Crystal & Case & Theory & Minimum Cr–O interatomic distance in charge state +2 [Å] & off-center displacement of Cr (charge state +2) [Å] & Minimum Cr–O interatomic distance in charge state +1 [Å] & off-center displacement of Cr (charge state +1) [Å] & Minimum Cr–O interatomic distance in charge state 0 [Å] & off-center displacement of Cr (charge state 0) [Å] \\
\hline
YAG (Y₃Al₅O₁₂) & Al-site Cr (Cr_Al), substitutional site 16a, coordination number 6 with O ligands, mean bond length at the site 1.92 Å & HSE & 1.85 & 0.00 & 1.89 & 0.00 & 1.98 & 0.00 \\